Simulation summary

Task: estimate the LDA result for a neutral vacant titanium site (Va_Ti) in orthorhombic TiSi (titanium monosilicide) (#65) (32-atom cell, Si-rich) (remark: doubtful: it includes the strain energy of another functional's geometry).
Answer: defect formation energy 0.56 eV

Q: What does PBE+D3(BJ) give for monoclinic MoSeTe (#12)?
A: The mean electron mass is 0.51 m_e.

Q: What does PBEsol give for a substitutional bismuth impurity at the tin site (Bi_Sn) in monoclinic ZnSnO3 (zinc tin trioxide) (#12) (1 in 6)?
A: The lattice constant a is 11.12 Å, the lattice constant b is 3.264 Å, the lattice constant c is 8.069 Å, the mean distance from the doped site to its 6 nearest neighbours is 2.225 Å and the change in volume per atom is 0.909 %.

Task: estimate the PBE result for monoclinic ordered ZnS0.6Te0.4 (100) (#5) (17.8 Å film).
Answer: electron affinity 3.95 eV

Q: What does GFN1-xTB (tight binding) give for HfGeSi4N8 (Pm) (remark: doubtful)?
A: The mean electron mass is 6.88 m_e.

Task: estimate the PBEsol result for Rb substituting for K (8-fold site) in TaK3O8 (I-42m) (1 in every 6 substituted).
Answer: substitution energy 0.06 eV

Task: estimate the PBEsol result for WC-type niobium(III) nitride (11-20) (7.3 Å film).
Answer: mean distance to the nearest neighbour 2.132 Å, distance between the film's outermost nuclei 5.684 Å and shortest distance between two atoms 2.043 Å

Q: What does PBEsol0 give for a neutral indium antisite on the aluminum site (In_Al) (site 4 of 6) in monoclinic InAl6P7 (#8) (42-atom cell) (remark: doubtful)?
A: The calculated widest gap near the Fermi level is 2.372 eV.

Task: estimate the PBE result for a neutral vacant nitrogen site (Va_N) (next to 3 Si) in rhombohedral Zr3Si3N8 (#146) (28-atom cell, from the pure elements) (remark: doubtful: it includes the strain energy of another functional's geometry).
Answer: defect formation energy 4.43 eV

Task: estimate the PBEsol result for a neutral Se-on-S antisite (site 2 of 2) in Mg2SSe (R3m) (32-atom cell, from the pure elements).
Answer: defect formation energy 0.40 eV

Task: estimate the PBE result for a neutral fluorine interstitial defect (F_i) in wurtzite zinc monosulfide (36-atom cell).
Answer: largest shift of a host atom 0.200 Å

Task: estimate the WC result for a neutral vacant barium site (Va_Ba) (9-fold site) in orthorhombic barium silicide (24-atom cell) (remark: doubtful).
Answer: net spin moment of the cell 0.047 μB

Task: estimate the PBEsol result for trigonal RuIr2 (0001) (#164) (20.1 Å film).
Answer: work function 5.41 eV

Q: What does r²SCAN give for tetragonal YScInN3 (110) (#107) (9.4 Å film)?
A: The surface energy is 1.00 J/m2.

Q: What does PBEsol give for monoclinic SnSi3CGe3 (010) (#8) (9.5 Å film) (remark: doubtful: it includes the strain energy of another functional's geometry)?
A: The surface energy is 0.81 J/m2.

Task: estimate the LDA result for a neutral O vacancy in Ge2CO2 (I-4m2) (under -0.5% of biaxial strain in the (001) plane (on the ordered crystal's own axes), 25-atom cell, from the pure elements) (remark: doubtful: it includes the strain energy of another functional's geometry).
Answer: defect formation energy 3.95 eV